Computed values

[DFT (PBEsol)] V6SnSi (space group Pm-3): incompressibility = 190 GPa
[r2SCAN+rVV10] Cu2GaS3 (space group Cc): incompressibility = 90 GPa
[r2SCAN meta-GGA] Sr3MgSb2O9 (space group P-3m1): incompressibility = 145 GPa
[r2SCAN meta-GGA] Sc3Co2Ge3 (space group Cmcm): incompressibility = 115 GPa
[r2SCAN meta-GGA] Ba3MoO6 (space group P2_1/c): incompressibility = 103 GPa
[r2SCAN+rVV10] chromium sulfide chloride (space group Pmmn): incompressibility = 37 GPa
[r2SCAN meta-GGA] KAl3Si3O10(OH)2 (space group Cc): incompressibility = 58 GPa; vs expt.: KAl3Si3O10(OH)2 (muscovite, C2/c): bulk modulus 61.5 GPa
[r2SCAN meta-GGA] Co4InGe3 (space group R3): incompressibility = 155 GPa
[r2SCAN meta-GGA] Ti4MoN4 (space group I4/m): incompressibility = 274 GPa
[r2SCAN meta-GGA] Ba2Ta2O7 (space group Cmcm): incompressibility = 109 GPa
[r2SCAN meta-GGA] ZnBeSi2N4 (space group Pc): incompressibility = 221 GPa
[r2SCAN meta-GGA] NaI3O8 (space group P-4): incompressibility = 19 GPa
[r2SCAN meta-GGA] SrPd4Si (space group P6/mmm): incompressibility = 113 GPa
[r2SCAN meta-GGA] Sr3Ni2Cu4P6 (space group I4/mmm): incompressibility = 76 GPa
[DFT (PBEsol)] NaCl-type protactinium nitride: incompressibility = 241 GPa
[r2SCAN meta-GGA] NaCaP (space group P-62m): incompressibility = 46 GPa
[r2SCAN meta-GGA] SrWN3 (space group C2/m): incompressibility = 103 GPa
[r2SCAN+U] ZrMoO4 (space group I41/amd): incompressibility = 271 GPa
[r2SCAN meta-GGA] MnGa2 (space group P-1): incompressibility = 73 GPa
[r2SCAN+U] Er2Cu(SO4)2(TeO3)2 (space group P-1): incompressibility = 61 GPa
[r2SCAN meta-GGA] barium pyrovanadate (space group P-1): incompressibility = 47 GPa
[r2SCAN meta-GGA] CdVO3 (space group Pnma): incompressibility = 94 GPa
[r2SCAN meta-GGA] AgAsTeO6 (space group P-31c): incompressibility = 92 GPa
[r2SCAN+rVV10] Ba2GeS4 (space group Pnma): incompressibility = 39 GPa
[r2SCAN+rVV10] zinc diarsenide (space group I4_1/amd): incompressibility = 67 GPa; vs expt.: ZnAs2 (P21/c): bulk modulus 56 GPa
[r2SCAN meta-GGA] 6H-BaTcO3 (space group P6_3/mmc): incompressibility = 141 GPa
[r2SCAN+U] layered Li2MnO3 (space group C2/m): incompressibility = 127 GPa
[DFT (PBEsol)] Ni5Ir3 (space group Cmmm): incompressibility = 290 GPa
[r2SCAN meta-GGA] V4C3 (space group Cmmm): incompressibility = 257 GPa
[r2SCAN meta-GGA] BeSO4 (space group I-4): incompressibility = 36 GPa
[r2SCAN meta-GGA] LaCo2AsN (space group Cmcm): incompressibility = 139 GPa
[r2SCAN+U] Fe2P3O10 (space group P2_1/m): incompressibility = 111 GPa